At the LMBJ level, Na2SeS (space group P63mc, No. 186) ((10-10) plane strained biaxially by +0.8%) shows a direction-averaged hole mass m_h (harmonic mean) of 1.482 m0. At the PBEsol level, CdGeTeO6 (space group P312, No. 149) (remark: doubtful) shows a direction-averaged hole mass m_h (harmonic mean) of 1.217 m0.